First-principles data

Calculations on a sheet of monoclinic HPbOI in C2/m (1 layer thick) with HSE06 yield an ionisation energy of 6.19 eV.

Calculations on a sheet of MoWSeTe₃ with HSE06 (remark: doubtful) yield an ionisation energy of 5.41 eV.